First-principles data

Q: What does r2SCAN give for the Mössbauer hyperfine parameters of 99Ru in Ru5NbTa4 (P4/mmm, tetragonal)?
A: The site-averaged isomer shift δIS (rel. to Ru metal) is 0.01 mm/s.